Formula & Space group & Method & Remark & Heat of formation [eV atom⁻¹] \\
\hline
NbRuSi & I4mm, No. 107 & r2SCAN & - & -0.56 \\
Ca₄Cu₃AuGa₂ & Cm, No. 8 & PBEsol & - & -0.39 \\
InPS₂Se₂ & C2, No. 5 & SCAN & doubtful: it includes the strain energy of another functional's geometry & -0.42 \\
NbTi₂SiC₄ & P3m1, No. 156 & r2SCAN & - & -0.22 \\
Be₄IrIn & F4̄3m, No. 216 & MS0 & - & -0.27 \\
Mg2Zn3S3Se2 & R3m & PBEsol & - & -0.96 \\
ordered Sn₀.₃₇₅Ge₀.₃₇₅Si₀.₂₅ & Pmm2, No. 25 & WC & doubtful: it includes the strain energy of another functional's geometry & 0.10 \\
ordered ZnAl₀.₇₅Ga₀.₂₅PO & P1, No. 1 & MACE-MPA-0 (machine-learned potential) & - & -1.10 \\